First-principles data

With HSE06 hybrid DFT, we obtain for an In vacancy with 3 added H atoms near the amorphous Al2O3/bixbyite In2O3(001) interface (3.7 Å into the bixbyite In2O3 from interface 1) (remark: one site in one model; this method missed its lab check) an ε(+1/0) − E_VBM of bixbyite In2O3 of 0.54 eV.